[scalar-relativistic Hartree-Fock] free pair of neutral osmium and thallium atoms, lowest potential curve found, separated-atom asymptote set to zero (remark: not checked against measurements): pair potential V(r) at r = 1 Å = 355.8 eV, pair potential V(r) at r = 1.1 Å = 228.6 eV
[scalar-relativistic Hartree-Fock] an isolated pair of neutral Ta and Hg atoms, lowest electronic state found, relative to the separate atoms (remark: not checked against measurements; lacks spin-orbit coupling, which matters here): pair potential V(r) at r = 1.2 Å = 131.7 eV, pair potential V(r) at r = 1.3 Å = 86.75 eV, pair potential V(r) at r = 1.4 Å = 58.16 eV, pair potential V(r) at r = 1.5 Å = 39.61 eV, pair potential V(r) at r = 1.6 Å = 27.32 eV, pair potential V(r) at r = 1.8 Å = 13.28 eV
[scalar-relativistic MP2] an isolated pair of neutral Tc and Re atoms, lowest electronic state found, relative to the separate atoms (remark: not checked against measurements; lacks spin-orbit coupling, which matters here; less sure, as one determinant describes the pair poorly): pair potential V(r) at r = 1.2 Å = 78.76 eV
[scalar-relativistic r²SCAN] free pair of neutral lutetium and mercury atoms, lowest potential curve found, separated-atom asymptote set to zero (remark: not checked against measurements): pair potential V(r) at r = 1 Å = 306.8 eV, pair potential V(r) at r = 1.1 Å = 192.9 eV, pair potential V(r) at r = 1.2 Å = 124.0 eV, pair potential V(r) at r = 1.3 Å = 81.11 eV, pair potential V(r) at r = 1.4 Å = 53.75 eV, pair potential V(r) at r = 1.5 Å = 35.99 eV